DFT results

According to PBEsol+DMFT, a neutral Mn-on-Sn antisite in Ba3MnSn2O9 (P-3m1) (30-atom cell) has a maximum long-time d-shell magnetic moment in the paramagnetic phase of 3.041 Bohr magnetons and a max. instantaneous d moment of 3.236 Bohr magnetons. At the PBEsol+DMFT level, CaNi2Ga2 (I4/mmm, No. 139) shows a maximum long-time d-shell magnetic moment in the paramagnetic phase of 0.065 Bohr magnetons and a max. instantaneous d moment of 0.968 Bohr magnetons.